First-principles data

monoclinic GaAl5Sb6 (space group Pm) by DFT (PBEsol) => average Sb-site bond length (4 nearest neighbors) 2.667 Å